HSE06 + spin-orbit coupling predicts that n-type carriers in hexagonal YF3 (yttrium trifluoride) [P63/m] has a 900 K Seebeck coefficient when doped to 1e+18 carriers per cubic centimeter of -773 μV/K, a 900 K Seebeck coefficient when doped to 1e+19 carriers per cubic centimeter of -575 μV/K, a 900 K Seebeck coefficient when doped to 1e+20 carriers per cubic centimeter of -380 μV/K and a 900 K Seebeck coefficient when doped to 1e+21 carriers per cubic centimeter of -213 μV/K.
r2SCAN + spin-orbit coupling gives n-type carriers in monoclinic BiInS3 [P21/m] (remark: The undoped crystal's own electrons and holes change the coefficient by 10 μV/K or more up to 10¹⁸ per cm³ at 900 K, and the second set's often at heavier doping and lower temperature too. Those values hang on the gap, and on giving electrons and holes the same relaxation time. r2SCAN usually makes a gap too narrow. HSE06 gives these bands a gap of 1.39 eV) a 900 K Seebeck coefficient when doped to 1e+18 carriers per cubic centimeter of -539 μV/K, a 900 K Seebeck coefficient when doped to 1e+19 carriers per cubic centimeter of -385 μV/K, a 900 K Seebeck coefficient when doped to 1e+20 carriers per cubic centimeter of -202 μV/K and a 900 K Seebeck coefficient when doped to 1e+21 carriers per cubic centimeter of -64 μV/K.
HSE06 + spin-orbit coupling gives n-type carriers in monoclinic Sr2ZnTeO6 [C2/m] a 900 K Seebeck coefficient when doped to 1e+18 carriers per cubic centimeter of -500 μV/K, a 900 K Seebeck coefficient when doped to 1e+19 carriers per cubic centimeter of -305 μV/K and a 900 K Seebeck coefficient when doped to 1e+20 carriers per cubic centimeter of -129 μV/K.
r2SCAN + spin-orbit coupling predicts that holes in monoclinic Sr2Zr3O8 [C2/m] has a 900 K Seebeck coefficient when doped to 1e+18 carriers per cubic centimeter of 842 μV/K, a 900 K Seebeck coefficient when doped to 1e+19 carriers per cubic centimeter of 644 μV/K, a 900 K Seebeck coefficient when doped to 1e+20 carriers per cubic centimeter of 446 μV/K and a 900 K Seebeck coefficient when doped to 1e+21 carriers per cubic centimeter of 252 μV/K.
HSE06 + spin-orbit coupling predicts that holes in orthorhombic Ge2TeSe [Pmc21] has a 900 K Seebeck coefficient when doped to 1e+18 carriers per cubic centimeter of 98 μV/K, a 900 K Seebeck coefficient when doped to 1e+19 carriers per cubic centimeter of 246 μV/K, a 900 K Seebeck coefficient when doped to 1e+20 carriers per cubic centimeter of 268 μV/K and a 900 K Seebeck coefficient when doped to 1e+21 carriers per cubic centimeter of 110 μV/K.
HSE06 + spin-orbit coupling gives holes in triclinic In2TeS5 [P1] a 900 K Seebeck coefficient when doped to 1e+18 carriers per cubic centimeter of 789 μV/K, a 900 K Seebeck coefficient when doped to 1e+19 carriers per cubic centimeter of 591 μV/K, a 900 K Seebeck coefficient when doped to 1e+20 carriers per cubic centimeter of 393 μV/K and a 900 K Seebeck coefficient when doped to 1e+21 carriers per cubic centimeter of 197 μV/K.
r2SCAN + spin-orbit coupling predicts that n-type carriers in orthorhombic RbGeBr3 (rubidium germanium tribromide) [Pna21] has a 900 K Seebeck coefficient when doped to 1e+18 carriers per cubic centimeter of -694 μV/K, a 900 K Seebeck coefficient when doped to 1e+19 carriers per cubic centimeter of -497 μV/K, a 900 K Seebeck coefficient when doped to 1e+20 carriers per cubic centimeter of -308 μV/K and a 900 K Seebeck coefficient when doped to 1e+21 carriers per cubic centimeter of -145 μV/K.
r2SCAN + spin-orbit coupling gives holes in monoclinic La5YN6 [C2/m] (remark: The undoped crystal's own electrons and holes change the coefficient by 10 μV/K or more up to 10¹⁸ per cm³ at 300 K, up to 10²⁰ at 600 K and up to 10²⁰ at 900 K, and the second set's often at heavier doping and lower temperature too. Those values, of which some even have their sign reversed, hang on the gap, and on giving electrons and holes the same relaxation time. r2SCAN usually makes a gap too narrow. HSE06 gives these bands a gap of 0.74 eV) a 900 K Seebeck coefficient when doped to 1e+18 carriers per cubic centimeter of -120 μV/K, a 900 K Seebeck coefficient when doped to 1e+19 carriers per cubic centimeter of -98 μV/K, a 900 K Seebeck coefficient when doped to 1e+20 carriers per cubic centimeter of 138 μV/K and a 900 K Seebeck coefficient when doped to 1e+21 carriers per cubic centimeter of 188 μV/K.
r2SCAN + spin-orbit coupling predicts that holes in monoclinic KAlP4O12 [C2/m] (remark: The holes are so heavy that they may hop rather than move in bands, which the calculation assumes) has a 900 K Seebeck coefficient when doped to 1e+18 carriers per cubic centimeter of 776 μV/K, a 900 K Seebeck coefficient when doped to 1e+19 carriers per cubic centimeter of 578 μV/K, a 900 K Seebeck coefficient when doped to 1e+20 carriers per cubic centimeter of 379 μV/K and a 900 K Seebeck coefficient when doped to 1e+21 carriers per cubic centimeter of 180 μV/K.
HSE06 + spin-orbit coupling predicts that holes in CsCl-type RuSi [Pm-3m] has a 900 K Seebeck coefficient when doped to 1e+18 carriers per cubic centimeter of -14 μV/K, a 900 K Seebeck coefficient when doped to 1e+19 carriers per cubic centimeter of -14 μV/K, a 900 K Seebeck coefficient when doped to 1e+20 carriers per cubic centimeter of -14 μV/K and a 900 K Seebeck coefficient when doped to 1e+21 carriers per cubic centimeter of -10 μV/K.
HSE06 + spin-orbit coupling gives holes in tetragonal Ta3Ga2 [P4/mbm] a 900 K Seebeck coefficient when doped to 1e+18 carriers per cubic centimeter of 21 μV/K, a 900 K Seebeck coefficient when doped to 1e+19 carriers per cubic centimeter of 21 μV/K, a 900 K Seebeck coefficient when doped to 1e+20 carriers per cubic centimeter of 20 μV/K and a 900 K Seebeck coefficient when doped to 1e+21 carriers per cubic centimeter of 18 μV/K.
HSE06 + spin-orbit coupling predicts that n-type carriers in rhombohedral RbTl(SO4)2 [R32] has a 900 K Seebeck coefficient when doped to 1e+18 carriers per cubic centimeter of -699 μV/K, a 900 K Seebeck coefficient when doped to 1e+19 carriers per cubic centimeter of -501 μV/K, a 900 K Seebeck coefficient when doped to 1e+20 carriers per cubic centimeter of -304 μV/K and a 900 K Seebeck coefficient when doped to 1e+21 carriers per cubic centimeter of -111 μV/K.
r2SCAN + spin-orbit coupling gives n-type carriers in tetragonal PtSnO4 [I41md] (remark: The undoped crystal's own electrons and holes change the coefficient by 10 μV/K or more up to 10¹⁸ per cm³ at 900 K, and the second set's often at heavier doping and lower temperature too. Those values hang on the gap, and on giving electrons and holes the same relaxation time. r2SCAN usually makes a gap too narrow. HSE06 gives these bands a gap of 2.63 eV) a 900 K Seebeck coefficient when doped to 1e+18 carriers per cubic centimeter of -686 μV/K, a 900 K Seebeck coefficient when doped to 1e+19 carriers per cubic centimeter of -503 μV/K, a 900 K Seebeck coefficient when doped to 1e+20 carriers per cubic centimeter of -313 μV/K and a 900 K Seebeck coefficient when doped to 1e+21 carriers per cubic centimeter of -158 μV/K.
HSE06 + spin-orbit coupling predicts that holes in rhombohedral Ba4Se3S [R-3m] has a 900 K Seebeck coefficient when doped to 1e+18 carriers per cubic centimeter of 717 μV/K, a 900 K Seebeck coefficient when doped to 1e+19 carriers per cubic centimeter of 519 μV/K, a 900 K Seebeck coefficient when doped to 1e+20 carriers per cubic centimeter of 325 μV/K and a 900 K Seebeck coefficient when doped to 1e+21 carriers per cubic centimeter of 154 μV/K.
r2SCAN + spin-orbit coupling predicts that n-type carriers in triclinic Bi2MgF12 [P-1] has a 900 K Seebeck coefficient when doped to 1e+18 carriers per cubic centimeter of -635 μV/K, a 900 K Seebeck coefficient when doped to 1e+19 carriers per cubic centimeter of -437 μV/K, a 900 K Seebeck coefficient when doped to 1e+20 carriers per cubic centimeter of -244 μV/K and a 900 K Seebeck coefficient when doped to 1e+21 carriers per cubic centimeter of -82 μV/K.
HSE06 + spin-orbit coupling predicts that n-type carriers in cubic CaB6 (calcium boride) [Pm-3m] has a 900 K Seebeck coefficient when doped to 1e+18 carriers per cubic centimeter of -18 μV/K, a 900 K Seebeck coefficient when doped to 1e+19 carriers per cubic centimeter of -164 μV/K and a 900 K Seebeck coefficient when doped to 1e+20 carriers per cubic centimeter of -180 μV/K.
r2SCAN + spin-orbit coupling predicts that holes in monoclinic BiTaF8 [P21/m] (remark: The holes are so heavy that they may hop rather than move in bands, which the calculation assumes) has a 900 K Seebeck coefficient when doped to 1e+18 carriers per cubic centimeter of 830 μV/K, a 900 K Seebeck coefficient when doped to 1e+19 carriers per cubic centimeter of 632 μV/K, a 900 K Seebeck coefficient when doped to 1e+20 carriers per cubic centimeter of 433 μV/K and a 900 K Seebeck coefficient when doped to 1e+21 carriers per cubic centimeter of 232 μV/K.
HSE06 + spin-orbit coupling gives holes in YAlC [Cmcm] a 900 K Seebeck coefficient when doped to 1e+18 carriers per cubic centimeter of -17 μV/K, a 900 K Seebeck coefficient when doped to 1e+19 carriers per cubic centimeter of -17 μV/K, a 900 K Seebeck coefficient when doped to 1e+20 carriers per cubic centimeter of -17 μV/K and a 900 K Seebeck coefficient when doped to 1e+21 carriers per cubic centimeter of 1 μV/K.
HSE06 + spin-orbit coupling predicts that n-type carriers in orthorhombic perovskite sodium tantalum oxide [Pnma] has a 900 K Seebeck coefficient when doped to 1e+18 carriers per cubic centimeter of -712 μV/K, a 900 K Seebeck coefficient when doped to 1e+19 carriers per cubic centimeter of -515 μV/K, a 900 K Seebeck coefficient when doped to 1e+20 carriers per cubic centimeter of -322 μV/K and a 900 K Seebeck coefficient when doped to 1e+21 carriers per cubic centimeter of -145 μV/K.
HSE06 + spin-orbit coupling gives n-type carriers in rhombohedral SrTiO3 (strontium titanium oxide) [R-3c] a 900 K Seebeck coefficient when doped to 1e+18 carriers per cubic centimeter of -751 μV/K, a 900 K Seebeck coefficient when doped to 1e+19 carriers per cubic centimeter of -552 μV/K, a 900 K Seebeck coefficient when doped to 1e+20 carriers per cubic centimeter of -356 μV/K and a 900 K Seebeck coefficient when doped to 1e+21 carriers per cubic centimeter of -169 μV/K.
r2SCAN + spin-orbit coupling gives n-type carriers in monoclinic BaWTeO5F2 [P21/c] (remark: The electrons are so heavy that they may hop rather than move in bands, which the calculation assumes) a 900 K Seebeck coefficient when doped to 1e+18 carriers per cubic centimeter of -782 μV/K, a 900 K Seebeck coefficient when doped to 1e+19 carriers per cubic centimeter of -584 μV/K, a 900 K Seebeck coefficient when doped to 1e+20 carriers per cubic centimeter of -386 μV/K and a 900 K Seebeck coefficient when doped to 1e+21 carriers per cubic centimeter of -194 μV/K.
HSE06 + spin-orbit coupling predicts that holes in monoclinic NaBS2O8 [P2/c] (remark: The holes are so heavy that they may hop rather than move in bands, which the calculation assumes) has a 900 K Seebeck coefficient when doped to 1e+18 carriers per cubic centimeter of 807 μV/K, a 900 K Seebeck coefficient when doped to 1e+19 carriers per cubic centimeter of 609 μV/K, a 900 K Seebeck coefficient when doped to 1e+20 carriers per cubic centimeter of 411 μV/K and a 900 K Seebeck coefficient when doped to 1e+21 carriers per cubic centimeter of 217 μV/K.
HSE06 + spin-orbit coupling gives holes in post-perovskite CaPtO3 a 900 K Seebeck coefficient when doped to 1e+18 carriers per cubic centimeter of 845 μV/K, a 900 K Seebeck coefficient when doped to 1e+19 carriers per cubic centimeter of 647 μV/K, a 900 K Seebeck coefficient when doped to 1e+20 carriers per cubic centimeter of 448 μV/K and a 900 K Seebeck coefficient when doped to 1e+21 carriers per cubic centimeter of 249 μV/K.
HSE06 + spin-orbit coupling predicts that holes in rhombohedral SrSnO3 (strontium tin oxide) [R-3c] has a 900 K Seebeck coefficient when doped to 1e+18 carriers per cubic centimeter of 827 μV/K, a 900 K Seebeck coefficient when doped to 1e+19 carriers per cubic centimeter of 629 μV/K, a 900 K Seebeck coefficient when doped to 1e+20 carriers per cubic centimeter of 431 μV/K and a 900 K Seebeck coefficient when doped to 1e+21 carriers per cubic centimeter of 237 μV/K.
HSE06 + spin-orbit coupling gives n-type carriers in rhombohedral Ba4Ta2WO12 [R3m] a 900 K Seebeck coefficient when doped to 1e+18 carriers per cubic centimeter of -710 μV/K, a 900 K Seebeck coefficient when doped to 1e+19 carriers per cubic centimeter of -512 μV/K, a 900 K Seebeck coefficient when doped to 1e+20 carriers per cubic centimeter of -317 μV/K and a 900 K Seebeck coefficient when doped to 1e+21 carriers per cubic centimeter of -154 μV/K.
r2SCAN + spin-orbit coupling predicts that n-type carriers in rhombohedral NaInS2 [R-3m] has a 900 K Seebeck coefficient when doped to 1e+18 carriers per cubic centimeter of -634 μV/K, a 900 K Seebeck coefficient when doped to 1e+19 carriers per cubic centimeter of -436 μV/K, a 900 K Seebeck coefficient when doped to 1e+20 carriers per cubic centimeter of -244 μV/K and a 900 K Seebeck coefficient when doped to 1e+21 carriers per cubic centimeter of -93 μV/K.
r2SCAN + spin-orbit coupling predicts that n-type carriers in monoclinic BaW2TeO9 [P21] has a 900 K Seebeck coefficient when doped to 1e+18 carriers per cubic centimeter of -804 μV/K, a 900 K Seebeck coefficient when doped to 1e+19 carriers per cubic centimeter of -606 μV/K, a 900 K Seebeck coefficient when doped to 1e+20 carriers per cubic centimeter of -407 μV/K and a 900 K Seebeck coefficient when doped to 1e+21 carriers per cubic centimeter of -205 μV/K.
HSE06 + spin-orbit coupling predicts that holes in CuRhO2 [P63/mmc] has a 900 K Seebeck coefficient when doped to 1e+18 carriers per cubic centimeter of 854 μV/K, a 900 K Seebeck coefficient when doped to 1e+19 carriers per cubic centimeter of 655 μV/K, a 900 K Seebeck coefficient when doped to 1e+20 carriers per cubic centimeter of 457 μV/K and a 900 K Seebeck coefficient when doped to 1e+21 carriers per cubic centimeter of 259 μV/K.
HSE06 + spin-orbit coupling gives holes in chalcopyrite silver aluminum disulfide a 900 K Seebeck coefficient when doped to 1e+18 carriers per cubic centimeter of 821 μV/K, a 900 K Seebeck coefficient when doped to 1e+19 carriers per cubic centimeter of 623 μV/K, a 900 K Seebeck coefficient when doped to 1e+20 carriers per cubic centimeter of 424 μV/K and a 900 K Seebeck coefficient when doped to 1e+21 carriers per cubic centimeter of 223 μV/K.
HSE06 + spin-orbit coupling predicts that electrons in BaCa2Si3O9 [P-1] has a 900 K Seebeck coefficient when doped to 1e+18 carriers per cubic centimeter of -532 μV/K, a 900 K Seebeck coefficient when doped to 1e+19 carriers per cubic centimeter of -336 μV/K and a 900 K Seebeck coefficient when doped to 1e+20 carriers per cubic centimeter of -154 μV/K.
r2SCAN + spin-orbit coupling predicts that n-type carriers in orthorhombic Cu2GeO3 [Imm2] (remark: The undoped crystal's own electrons and holes change the coefficient by 10 μV/K or more up to 10¹⁹ per cm³ at 300 K, up to 10²⁰ at 600 K and up to 10²⁰ at 900 K, and the second set's often at heavier doping and lower temperature too. Those values hang on the gap, and on giving electrons and holes the same relaxation time. r2SCAN can close a real gap. HSE06 gives these bands a gap of 1.30 eV) has a 900 K Seebeck coefficient when doped to 1e+18 carriers per cubic centimeter of -92 μV/K, a 900 K Seebeck coefficient when doped to 1e+19 carriers per cubic centimeter of -93 μV/K and a 900 K Seebeck coefficient when doped to 1e+20 carriers per cubic centimeter of -97 μV/K.
HSE06 + spin-orbit coupling gives holes in BiInSe3 [R3m] a 900 K Seebeck coefficient when doped to 1e+18 carriers per cubic centimeter of 256 μV/K, a 900 K Seebeck coefficient when doped to 1e+19 carriers per cubic centimeter of 378 μV/K, a 900 K Seebeck coefficient when doped to 1e+20 carriers per cubic centimeter of 216 μV/K and a 900 K Seebeck coefficient when doped to 1e+21 carriers per cubic centimeter of 115 μV/K.